Computed values

At the r²SCAN+rVV10 level, the clean Mo(110) surface after uptake of 3.6 F atoms/nm² (0.84 nm² slab cell) shows a number of broken back bonds in the cell of 0.0.
According to a collision-limit estimate on PBE0-D3(BJ), the gas-phase reaction TiCp2(NH2)2 → TiCp2(NH2) + NH2 (remark: not checked against measurements) has a log10 of an upper bound on the high-pressure rate constant in s⁻¹ (200 °C) of -4.8, a log10 of an upper bound on the high-pressure rate constant in s⁻¹ (300 °C) of -0.8 and a log10 of an upper bound on the high-pressure rate constant in s⁻¹ (400 °C) of 1.9.
At the PBEsol on rescaled r²SCAN geometries level, a self-supporting film (orientation (001), thickness 0.64 nm) of RhSi (Pnma) (8 atomic layers thick, terminated on each side by Si 0.93 Å above the next Rh plane before relaxation, current in the [010] direction at 300 K) (remark: not checked against measurements) shows a ballistic conductance per width of 4.35 G₀/nm, a ballistic conductance per cross-sectional area of 0.530 ×10¹⁵ S/m², a ratio to the bulk's ballistic conductance per area of 1.39 and a ratio to the bulk's conductivity (at the same constant relaxation time) of 1.47.
At the transition-state theory on ωB97M-V//r²SCAN+rVV10 with a CCSD(T) cluster correction level, the reaction H(g) + CH3* → CH2* + H2(g) (abstraction by a radical) at a surface C atom on otherwise H-covered 4H-SiC(000-1) (neighbouring C atom carrying H, lateral cell area 0.98 nm²) (remark: r2SCAN+rVV10 missed its lab check on barriers) shows a log10 of the rate of crossing the barrier in s⁻¹ (from the gas at 1 Torr, per free site, 1100 °C) of 4.2, a log10 of the rate of crossing the barrier in s⁻¹ (from the gas at 1 Torr, per free site, 1350 °C) of 4.4 and a log10 of the rate of crossing the barrier in s⁻¹ (from the gas at 1 Torr, per free site, 1600 °C) of 4.5.
According to HISS, N_O in amorphous In-Ga-Zn-O (In:Ga:Zn = 1:1:4) (site mean) (remark: a learned potential made the glass; not checked against measurements, and a related check on crystals missed; a single hole may be bound too weakly) has an effective correlation energy U of 0.52 eV.
At the PBEsol ΔSCF on r²SCAN+rVV10 geometries level, a Cl atom (in ClSi; bonded to Si) of the adsorbed product of the step O-H* + (O)2SiCl2* → (O)3SiCl* + HCl (earlier: SiCl4 binds at O-H and loses Cl as HCl, then the grafted group loses Cl as HCl to another O-H) on amorphous SiO2 with 4.1 OH groups/nm² (0.69 nm⁻² coverage) (remark: not checked against measurements; one small patch, and a learned potential made the glass; the surface is metastable, as it has a lower form; the product may have lower forms) shows a core-level Cl 2p3/2 binding-energy shift (relative to Cl bonded to Si in gaseous SiCl4) of -0.96 eV.
According to r2SCAN, an In atom (bonded to 6 O; to 5 O without the defect; 3.98 Å from the defect) at an O vacancy holding one H (charge -1; as H on metal; the missing O was bonded to 3 In; nearest metals In at 2.1 Å, In at 2.4 Å, In at 2.5 Å, In at 3.2 Å and In at 3.6 Å) in amorphous form of In2O3 (remark: not checked against measurements; a learned potential made the glass; it may ionize in a larger cell; metals trap two of the electrons, and in HSE06 such forms are almost never as stable as charge +1; includes a lasting rearrangement of the glass; without the cell's charged background, about 0.2 eV higher per unit of positive charge; with the core hole its sign may differ) has an initial-state In 1s binding-energy shift (relative to its element's mean in the defect-free film) of 0.17 eV and an initial-state In 1s binding-energy shift (relative to the same atom without the defect) of -0.04 eV.
According to HSE06 (relaxed in HSE06), the Cl_O defect in a-Ga-Zn-O (Ga/Zn = 1/5) (O site originally coordinated by Ga (1.82 Å) and three Zn (1.94, 2.07, 2.11 Å), E_F at the CBM, referenced to ½Cl2 and ½O2) (remark: a learned potential made the glass; not checked against measurements; one site in one model; the ion has left its site, so it's more like an interstitial near a neutral vacancy) has a formation energy (charge -1) of 2.26 eV.
According to r²SCAN+rVV10, the reaction Ru(tmm)(CO)3 → Ru(tmm)(CO)2* + CO* (Ru(tmm)(CO)3 = tricarbonyl(trimethylenemethane)ruthenium) at a full inhibitor layer of acetylacetone (enol) (bound by Hacac → C5H7O2* + H*; 2.6 per nm²), less one molecule per cell, on bare C54-TiSi2(001) (1.57 nm² cell) (remark: not checked against measurements; from a constrained structure, not a true saddle; the inhibitors move aside, over an unknown barrier; the slab has a lower form) has a transition-state energy (relative to the separated reactants) of -1.47 eV, an activation barrier (from the adsorbed state) of 0.08 eV and a shift of the transition-state energy by the inhibitor (inhibited less uninhibited surface, each at its best site) of 0.91 eV.
According to ωB97X-D3(BJ), gaseous WCl2Br2⁻ (quartet, anion of: dibromodichlorotungsten) has a W-Cl distance (center to ligand) of 2.338 Å, a W-Br distance (center to ligand) of 2.480 Å, a Br-W-Br angle of 92 degrees, a Br-W-Cl angle of 119 degrees and a Cl-W-Cl angle of 91 degrees.
According to rev-vdW-DF2 on r²SCAN+rVV10 geometries, the reaction P=O + HF → P(F)-OH of one molecule with one P=O bond in PSG with a 1:8 P:Si atomic ratio (modeled as Si32P4O74) (one typical 1.45 Å bond, attacked P center with r_P–O = 1.45/1.57/1.57/1.58 Å, O of P=O coordinated by 1 P) (remark: the same calculation in r2SCAN+rVV10 missed its lab check on reaction energies; the glass is a bond-switching model) has a reaction energy (from the free gas and the empty glass, negative if favourable) of 0.08 eV.
According to ωB97M-V//ωB97X-D3(BJ), gaseous Co(NH2NH)(tmeda)Cl (tmeda: tetramethylethylenediamine) has an energy of the doublet relative to the quartet of 32.6 kJ/mol.
According to HSE06, a Se substitutional on O in GaInO4Zn (P2/m) (ordered cation arrangement, at the O site with 1 Ga and 3 In nearest neighbours, mean distance 2.15 Å, net magnetization 0 μB in charge state +6 and 1 μB in charge state +5, metastable structure in charge state +6) (remark: it has rearranged away from the named sites; the same atoms are lower as another defect; one charge is never the lowest (negative U); an unsure charge correction) has a mass-weighted displacement ΔQ between the charge states (+6/+5) of 8.07 amu^½ Å and a largest displacement of an atom between the charge states (+6/+5) of 0.86 Å.
According to r2SCAN, a free-standing 3.07 nm thick (111) film of CoSi2 (Fm-3m) (30 atomic layers, both faces Si-terminated and cut 0.77 Å above the next Co layer, with 8.2 F atoms/nm² adsorbed in an ordered layer on the top face, 300 K, current along [10-1]) (remark: not checked against measurements) has a ballistic conductance per width of 27.8 G₀/nm, a ballistic conductance per cross-sectional area of 0.703 ×10¹⁵ S/m², a ratio to the bulk's ballistic conductance per area of 0.880, a ratio to the bulk's conductivity (at the same constant relaxation time) of 0.721 and a ratio to the clean film's ballistic conductance (along the same crystal direction) of 0.929.
At the vdW-DF2 level, Pt(MeCp)Me3 adsorbed on bare Pt(111) (coverage 0.94 per nm², intact) (remark: the same calculation in r2SCAN+rVV10 missed its lab check; partly dissociated, with a bond stretched by over 18%) shows an adsorption energy (negative if bound) of -0.83 eV.
According to PBEsol, the open ledge with line direction [11-2] on the (111)-oriented surface of Cu (Fm-3m) (unreconstructed, monatomic step, from vicinal (354), terrace width 10.1 Å) (remark: such dipoles came out smaller than the few measured ones) has a step dipole moment per period (positive if it lowers the work function) of 0.278 D.
According to transition-state theory on rev-vdW-DF2//r²SCAN+rVV10, the etch step (*Si)2(*SiH)SiBr + H2O(g) → (*Si)2SiBr(OH) + *SiH2 (H2O breaking the Si-Si dimer bond) on Si(100)-(2×1), with one H on each dimer atom (1.18 nm² cell) (remark: r2SCAN+rVV10 missed its lab check on barriers) has a log10 of the rate of crossing the barrier in s⁻¹ (from the gas at 1 Torr, per free site, 25 °C) of -16.7, a log10 of the rate of crossing the barrier in s⁻¹ (from the gas at 1 Torr, per free site, 250 °C) of -8.6, a log10 of the rate of crossing the barrier in s⁻¹ (from the gas at 1 Torr, per free site, 600 °C) of -4.2, a log10 of the rate constant of crossing the barrier in s⁻¹ (from the adsorbed state, 25 °C) of -11.0 and a log10 of the rate constant of crossing the barrier in s⁻¹ (from the adsorbed state, 250 °C) of -1.5.
At the r2SCAN level, an O atom (bonded to 1 In and 3 Zn; 3.49 Å from the defect) at interstitial H (charge -1; as a hydroxyl; nearest metals Zn at 2.3 Å, In at 2.4 Å, In at 2.7 Å, In at 2.8 Å and In at 3.0 Å) in amorphous In-Ga-Zn-O (In:Ga:Zn = 3:1:2) (remark: not checked against measurements; a learned potential made the glass; metals trap two of the electrons, and in HSE06 such forms are almost never as stable as charge +1; includes a lasting rearrangement of the glass; without the cell's charged background, about 0.2 eV higher per unit of positive charge; with the core hole its sign may differ) shows an initial-state O 1s binding-energy shift (relative to its element's mean in the defect-free film) of 0.24 eV and an initial-state O 1s binding-energy shift (relative to the same atom without the defect) of 0.09 eV.
At the PBEsol ΔSCF on r²SCAN+rVV10 geometries level, an F atom (in C2H6FSi; bonded to Si, and to Ru of the surface) of reacted SiMe3F (split into C2H6FSi (on Ru) and CH3 (on Ru)) on pristine Ru(0001) (0.99 nm⁻² coverage) (remark: its lab check passed, but had no case like this; other products may be lower) shows a core-level F 1s binding energy (from the Fermi level, calibrated to one measured line) of 685.14 eV.
According to PBEsol on r²SCAN geometries, slip by 1/3[2-1-10] on the (0001) plane in SZn (P63mc) (shuffle-set slip) (remark: not checked against measurements) has a unstable stacking fault energy (also relaxed sideways) of 809 mJ/m².
At the PBEsol on HSE06 geometries level, a C substitutional on O next to a vacancy on the O sublattice in monoclinic O2Zr (P21/c) (charge -1, spin 1/2, on the O site with 4 Zr at a mean 2.21 Å and the O site with 3 Zr at a mean 2.09 Å, about C1 symmetry, nucleus: C with 4 Zr at 2.10 to 2.19 Å, part of the defect, 4.38 Å from the atom with the most spin) shows an isotropic ¹³C hyperfine coupling a of -0.51 MHz, an axial ¹³C hyperfine coupling b (A∥ = a + 2b) of 2.84 MHz and a net spin on the atom (in its Voronoi cell) of 0.047 electrons.
According to r²SCAN with HSE06 band edges, a Mn substitutional on Ga in AsGa (remark: spin-orbit coupling matters here, and is left out; less sure for a partly filled d or f shell; this method missed its lab check) has a transition level above valence band (0/-1) of 0.24 eV and a transition level below conduction band (0/-1) of 1.11 eV. In the lab, AsGa (F-43m) shows a defect level above the valence band of 110 meV (for Mn, acceptor, approximate) and a defect level above the valence band of 0.12 eV (for Mn, acceptor).
According to PBEsol, La2MgNi2 (P4/mbm) (structure optimized with r2SCAN) has a product ρλ of resistivity and mean free path (constant mean free path, along a) of 19.7 ×10⁻¹⁶ Ω m², a product ρλ of resistivity and mean free path (constant mean free path, along c) of 14.4 ×10⁻¹⁶ Ω m² and a product ρλ of resistivity and mean free path (constant mean free path, from the conductivity's mean over directions) of 17.5 ×10⁻¹⁶ Ω m².
According to r²SCAN+rVV10 with HSE06 band edges, a P substitutional on Te in TeZn (remark: this method missed its lab check) has a highest stable charge of 0.00 e and a lowest stable charge of -1 e.